Computed values

Formula & Space group & System & experiment & Method & Remark & Result \\
\hline
HfNb$_{2}$TiO$_{8}$ & Pm, No. 6 & - & - & PBEsol & - & electronic density of states near the Fermi level (within about 0.4 eV) 0.456 states/eV per atom \\
B3 silver bromide & - & - & AgBr (rock salt, Fm-3m): static permittivity 12.2 & PBE & doubtful & low-frequency dielectric constant 8 \\
Ni$_{2}$Cu$_{3}$Al & Pm, No. 6 & -2.4% biaxial strain in the (001) plane & - & EAM (force field) & - & volume 12 A^3/atom \\
BaCaVO$_{4}$ & I4mm, No. 107 & on the lattice of SrCaVO4 & - & revTPSS & - & electronic density of states near the Fermi level (within about 0.2 eV) 0.311 states/eV per atom; spin polarization around the Fermi energy 84.17 %; highest spin moment of any atom 0.764 Bohr magnetons \\
PtNiCu$_{2}$ & C2/m, No. 12 & - & - & LAK & - & theoretical E$_{g}$ 0.0 eV \\
WFeZn$_{2}$ & P4/mmm, No. 123 & on the lattice of CrFeZn2 & - & PBEsol & - & electronic density of states near the Fermi level (within about 0.2 eV) 0.803 states/eV per atom; average Fermi velocity 3.459 10⁵ m/s; spin polarization around the Fermi energy -29.85 %; highest spin moment of any atom 2.018 Bohr magnetons \\
Y2ScAlO6 & P-6m2 & -0.5% biaxial strain in the (0001) plane & - & PBEsol & without LO-TO splitting & highest-frequency Γ mode without LO–TO splitting 817 cm-1 \\
layered alpha-lithium aluminate & - & -0.75% biaxial strain in the (0001) plane & - & PBEsol & without LO-TO splitting & highest-frequency Γ mode without LO–TO splitting 724 cm-1 \\
Sn$_{4}$ZnS$_{5}$ & I4/mmm, No. 139 & - & - & r2SCAN & doubtful: the gap is so narrow that the bands may be inverted & electron effective mass m* 0.26 m_0 \\
SnSrTi2O6 & P4mm & - & - & MACE-MPA-0+D3(BJ) (machine-learned potential) & doubtful: it relaxed to a cell whose proportions differ from the given one's by over 8% & volume 12 A^3/atom \\
alpha-Ti & P63/mmc & - & - & PBEsol & - & electronic density of states near the Fermi level (within about 0.2 eV) 1.051 states/eV per atom \\
ZnMnNiO$_{4}$ & Imma, No. 74 & - & - & PET-OMat-S (machine-learned potential) & - & K$_{0}$ 155 GPa \\
Ge$_{2}$Si & I$\bar{4}$m2, No. 119 & +2% biaxial strain in the (110) plane, other dimensions held & - & LDA & doubtful & electron effective mass m* 0.26 m_0 \\
Zr$_{3}$Ti$_{2}$O$_{10}$ & I4/mmm, No. 139 & at 4.5 GPa & - & PBE & - & volume 10 A^3/atom \\
SnSiO$_{4}$ & P2$_{1}$, No. 4 & -0.5% biaxial strain in the (010) plane & - & PBEsol & - & electron effective mass m* 0.52 m_0 \\
Ca$_{2}$AsF & P$\bar{3}$m1, No. 164 & - & - & PBE & - & enthalpy of formation -1.8 eV atom⁻¹ \\